compound	case	functional	remark	result
reactant complex of the gas-phase ligand exchange MoH2Cp2 + Zn(C2H5)2 → MoH(C2H5)Cp2 + ZnH(C2H5)	singlet spin state	r²SCAN-D4//ωB97X-D3(BJ)	not checked against measurements	enthalpy relative to the separated reactants at 298 K -41.3 kJ mol⁻¹
H incorporated interstitially just under the mixed Al–Rh termination of RhAl(110)	1.3 hydrogen atoms per nm², in the most stable of the sites lying up to 2.15 Å under the surface	r²SCAN+rVV10 on rescaled rev-vdW-DF2 geometries	the same calculation in rev-vdW-DF2 missed its lab check on pure metals	absorption energy of H relative to ½ H2(g) (negative = exothermic) 0.74 eV; ΔE relative to on-surface H 1.30 eV